Calculated properties

Compound  Symmetry  System  Method  Remark  Energy relative to the P4/mmm order [meV/atom]
AgGa6Sn  Cmmm  Cmmm ordered phase  MACE-MPA-0 (machine-learned potential)  doubtful: the cells may differ in a second way, such as a distortion that only some of them made, so their differences needn't come from the stated change  0.469